| Crystal | System | Functional | Remark | ΔE of ligand uptake [eV] |
|---|---|---|---|---|
| F-covered monoclinic HfO2(-111), 18.3 F atoms/nm² | reaction Hf(C2H5)* + F* + C2H6(g) → Hf(C2H5)2* + HF(g) at a top Hf atom (originally bonded to 6 F; already out on the surface, 6.3 Å from its lattice site), rebuilt surface geometry, in-plane cell area 1.31 nm² | ωB97M-V//r2SCAN+rVV10 | not checked against measurements; the surface has many rebuilt forms, and lower ones may exist; the surface is metastable, as it has a lower form | 2.41 |